DFT results

[r2SCAN+rVV10] wurtzite AlN with Be on 2.08% of the cation sites and O on 2.08% of the anion sites, single-domain, fully relaxed Al47BeN47O supercell, one special quasi-random structure (remark: not checked against measurements): elastic stiffness C11 = 401 GPa, elastic stiffness C12 = 137 GPa, elastic stiffness C13 = 106 GPa, elastic stiffness C33 = 382 GPa, elastic stiffness C44 = 121 GPa
[r2SCAN] Hf0.5Zr0.5O2 doped with 12.5% V (cation-site basis) in the polar orthorhombic Pca2_1 phase, with 3.12% cation vacancies (cation-site basis) as charge compensation, at zero stress, single quasirandom Zr14Hf13V4O64 supercell without domain walls, tensor axes: 1 long axis, 3 along P (P = 0 in fluorite) (remark: not checked against measurements; the polar phase is strongly distorted): elastic stiffness C11 = 172 GPa, elastic stiffness C22 = 309 GPa, elastic stiffness C33 = 280 GPa, elastic stiffness C23 = 106 GPa, elastic stiffness C13 = 32 GPa, elastic stiffness C12 = 85 GPa
[r2SCAN] wz-Al0.75Sc0.25N with a cation-site B concentration of 8.33%, (0001) thin film under -1% biaxial strain, one quasirandom Al32Sc12B4N48 supercell, monodomain state (remark: not checked against measurements): elastic stiffness C11 = 313 GPa, elastic stiffness C12 = 145 GPa, elastic stiffness C13 = 123 GPa, elastic stiffness C33 = 272 GPa, elastic stiffness C44 = 95 GPa
[r2SCAN+rVV10] polar o-HfO2 with 12.5% of the cations replaced by La and 3.12% of the O sites left vacant as compensation, ε_biax = -2%, (001) film, one Hf28La4O62 SQS, monodomain, axes: 1 long, 3 along P (P = 0 in fluorite) (remark: not checked against measurements; the polar phase is strongly distorted): elastic stiffness C11 = 352 GPa, elastic stiffness C22 = 385 GPa, elastic stiffness C33 = 411 GPa, elastic stiffness C23 = 153 GPa, elastic stiffness C13 = 141 GPa, elastic stiffness C12 = 166 GPa
[LDA] wurtzite-type GaN with magnesium substituted on 33.3% and tantalum on 16.7% of the cation sites, single-domain, fully relaxed Ga24Mg16Ta8N48 supercell, one special quasi-random structure (remark: not checked against measurements): elastic stiffness C11 = 260 GPa, elastic stiffness C12 = 124 GPa, elastic stiffness C13 = 105 GPa, elastic stiffness C33 = 191 GPa, elastic stiffness C44 = 72 GPa
[r2SCAN] wz-AlN with a cation-site Yb concentration of 16.7%, single-domain, fully relaxed Al40Yb8N48 supercell, one special quasi-random structure (remark: not checked against measurements): elastic stiffness C11 = 329 GPa, elastic stiffness C12 = 139 GPa, elastic stiffness C13 = 120 GPa, elastic stiffness C33 = 290 GPa, elastic stiffness C44 = 102 GPa
[PBEsol] wurtzite AlN with In on 4.17% of the cation sites and Y on 4.17% of the cation sites, stress-free, one quasi-random Al44In2Y2N48 cell, single domain (remark: not checked against measurements): elastic stiffness C11 = 345 GPa, elastic stiffness C12 = 135 GPa, elastic stiffness C13 = 110 GPa, elastic stiffness C33 = 323 GPa, elastic stiffness C44 = 101 GPa
[HSE06] polar orthorhombic (Pca21) ZrO2 with Al on 3.12% of the cation sites and Ta on 3.12% of the cation sites, stress-free, one quasi-random Zr30AlTaO64 cell, single domain, axis 1 the long one and 3 along the polarization as counted from fluorite (remark: not checked against measurements): elastic stiffness C11 = 316 GPa, elastic stiffness C22 = 395 GPa, elastic stiffness C33 = 396 GPa, elastic stiffness C23 = 129 GPa, elastic stiffness C13 = 88 GPa, elastic stiffness C12 = 119 GPa
[r2SCAN] Pca2_1 Hf0.5Zr0.5O2:(Y,Ge) with 6.25% Y and 3.12% Ge on the cation sublattice and 1.56% charge-compensating V_O on the O sublattice, at zero stress, single quasirandom Zr15Hf14Y2GeO63 supercell without domain walls, tensor axes: 1 long axis, 3 along P (P = 0 in fluorite) (remark: not checked against measurements): elastic stiffness C11 = 319 GPa, elastic stiffness C22 = 382 GPa, elastic stiffness C33 = 385 GPa, elastic stiffness C23 = 127 GPa, elastic stiffness C13 = 103 GPa, elastic stiffness C12 = 128 GPa
[r2SCAN+rVV10] polar o-HfO2 with 18.8% of the cations replaced by Fe and 4.69% of the O sites left vacant as compensation, at zero stress, single quasirandom Hf26Fe6O61 supercell without domain walls, tensor axes: 1 long axis, 3 along P (P = 0 in fluorite) (remark: not checked against measurements): elastic stiffness C11 = 292 GPa, elastic stiffness C22 = 360 GPa, elastic stiffness C33 = 359 GPa, elastic stiffness C23 = 113 GPa, elastic stiffness C13 = 79 GPa, elastic stiffness C12 = 110 GPa
[PBEsol] polar orthorhombic Pca21 phase of ZrO2 in which yttrium replaces 12.5% of the cations, filling consecutive cation planes normal to c one at a time, and 3.12% of the oxygen atoms are removed for charge balance, at zero stress, Zr28Y4O62 supercell without domain walls, tensor axes: 1 long axis, 3 along P (P = 0 in fluorite) (remark: not checked against measurements; the polar phase is strongly distorted): elastic stiffness C11 = 310 GPa, elastic stiffness C22 = 393 GPa, elastic stiffness C33 = 387 GPa, elastic stiffness C23 = 132 GPa, elastic stiffness C13 = 97 GPa, elastic stiffness C12 = 127 GPa
[r2SCAN] wz-AlN with a cation-site La concentration of 8.33%, (0001) thin film under -1% biaxial strain, one quasirandom Al44La4N48 supercell, monodomain state (remark: not checked against measurements): elastic stiffness C11 = 351 GPa, elastic stiffness C12 = 147 GPa, elastic stiffness C13 = 109 GPa, elastic stiffness C33 = 357 GPa, elastic stiffness C44 = 95 GPa
[r2SCAN+rVV10] O-deficient orthorhombic Pca2_1 ZrO2 with uncompensated vacancies on 3.12% of the O sites, at zero stress, Zr32O62 supercell without domain walls, tensor axes: 1 long axis, 3 along P (P = 0 in fluorite) (remark: not checked against measurements): elastic stiffness C11 = 371 GPa, elastic stiffness C22 = 370 GPa, elastic stiffness C33 = 335 GPa, elastic stiffness C23 = 117 GPa, elastic stiffness C13 = 108 GPa, elastic stiffness C12 = 149 GPa
[LDA] polar orthorhombic (Pca21) Hf0.5Zr0.5O2 with Ba on 3.12% of the cation sites and compensating vacancies on 1.56% of the O sites, (001) film at +1% biaxial strain, one quasi-random Zr16Hf15BaO63 cell, single domain, axis 1 the long one and 3 along the polarization as counted from fluorite (remark: not checked against measurements): elastic stiffness C11 = 355 GPa, elastic stiffness C22 = 361 GPa, elastic stiffness C33 = 348 GPa, elastic stiffness C23 = 116 GPa, elastic stiffness C13 = 111 GPa, elastic stiffness C12 = 130 GPa
[LDA] wurtzite-type GaN with calcium substituted on 12.5% and tin on 12.5% of the cation sites, single-domain, fully relaxed Ga36Ca6Sn6N48 supercell, one special quasi-random structure (remark: not checked against measurements): elastic stiffness C11 = 282 GPa, elastic stiffness C12 = 126 GPa, elastic stiffness C13 = 104 GPa, elastic stiffness C33 = 284 GPa, elastic stiffness C44 = 73 GPa
[LDA] polar o-Hf0.5Zr0.5O2 with 12.5% of the cations replaced by Sc and 3.12% of the O sites left vacant as compensation, ε_biax = -2%, (001) film, one Hf14Zr14Sc4O62 SQS, monodomain, axes: 1 long, 3 along P (P = 0 in fluorite) (remark: not checked against measurements; the polar phase is strongly distorted): elastic stiffness C11 = 395 GPa, elastic stiffness C22 = 457 GPa, elastic stiffness C33 = 469 GPa, elastic stiffness C23 = 169 GPa, elastic stiffness C13 = 134 GPa, elastic stiffness C12 = 196 GPa
[r2SCAN+rVV10] wurtzite-type Al0.67Sc0.33N with zinc substituted on 4.17% and titanium on 4.17% of the cation sites, single-domain, fully relaxed Al28Sc16Ti2Zn2N48 supercell, one special quasi-random structure (remark: not checked against measurements): elastic stiffness C11 = 301 GPa, elastic stiffness C12 = 151 GPa, elastic stiffness C13 = 135 GPa, elastic stiffness C33 = 193 GPa, elastic stiffness C44 = 98 GPa
[PBEsol] wurtzite-type GaN with Sc substituting 33.3% of the cations in c-axis-oriented columns, Ga32Sc16N48 supercell, cell relaxed to zero stress, no domain walls (remark: not checked against measurements): elastic stiffness C11 = 275 GPa, elastic stiffness C12 = 136 GPa, elastic stiffness C13 = 118 GPa, elastic stiffness C33 = 239 GPa, elastic stiffness C44 = 72 GPa
[r2SCAN+rVV10] wz-AlN with a cation-site In concentration of 16.7%, (0001) thin film under +3% biaxial strain, one quasirandom Al40In8N48 supercell, monodomain state (remark: not checked against measurements): elastic stiffness C11 = 316 GPa, elastic stiffness C12 = 96 GPa, elastic stiffness C13 = 102 GPa, elastic stiffness C33 = 284 GPa, elastic stiffness C44 = 112 GPa
[PBEsol] polar o-HfO2 with 6.25% of the cations replaced by Ba and 3.12% of the O sites left vacant as compensation, ε_biax = 0%, (001) film, one Hf30Ba2O62 SQS, monodomain, axes: 1 long, 3 along P (P = 0 in fluorite) (remark: not checked against measurements): elastic stiffness C11 = 344 GPa, elastic stiffness C22 = 324 GPa, elastic stiffness C33 = 336 GPa, elastic stiffness C23 = 108 GPa, elastic stiffness C13 = 104 GPa, elastic stiffness C12 = 126 GPa
[r2SCAN+rVV10] polar o-ZrO2 with 6.25% of the cations replaced by Nd and 1.56% of the O sites left vacant as compensation, ε_biax = 0%, (111) film, one Zr30Nd2O63 SQS, monodomain, axes: 1 long, 3 along P (P = 0 in fluorite) (remark: not checked against measurements): elastic stiffness C11 = 347 GPa, elastic stiffness C22 = 361 GPa, elastic stiffness C33 = 356 GPa, elastic stiffness C23 = 120 GPa, elastic stiffness C13 = 108 GPa, elastic stiffness C12 = 137 GPa
[r2SCAN+rVV10] polar orthorhombic (Pca21) HfO2 with Mg on 3.12% of the cation sites and compensating vacancies on 1.56% of the O sites, (111) film at -1% biaxial strain, one quasi-random Hf31MgO63 cell, single domain, axis 1 the long one and 3 along the polarization as counted from fluorite (remark: not checked against measurements): elastic stiffness C11 = 418 GPa, elastic stiffness C22 = 412 GPa, elastic stiffness C33 = 406 GPa, elastic stiffness C23 = 138 GPa, elastic stiffness C13 = 129 GPa, elastic stiffness C12 = 165 GPa
[PBEsol] Ba- and Ta-codoped o-Hf0.5Zr0.5O2 (Pca2₁), Ba at 6.25% and Ta at 12.5% of the cation sublattice, at zero stress, single quasirandom Hf13Zr13Ta4Ba2O64 supercell without domain walls, tensor axes: 1 long axis, 3 along P (P = 0 in fluorite) (remark: not checked against measurements): elastic stiffness C11 = 312 GPa, elastic stiffness C22 = 331 GPa, elastic stiffness C33 = 317 GPa, elastic stiffness C23 = 111 GPa, elastic stiffness C13 = 95 GPa, elastic stiffness C12 = 125 GPa
[LDA] wurtzite AlN with Sc on 41.7% of the cation sites, (0001) film at -1% biaxial strain, one quasi-random Al28Sc20N48 cell, single domain (remark: not checked against measurements): elastic stiffness C11 = 302 GPa, elastic stiffness C12 = 165 GPa, elastic stiffness C13 = 148 GPa, elastic stiffness C33 = 163 GPa, elastic stiffness C44 = 97 GPa